Simulation summary

Si: silicon with 2 P added and 3 Si removed, in charge state +1, structure db95b4 | PBEsol | energy from the start -0.81 eV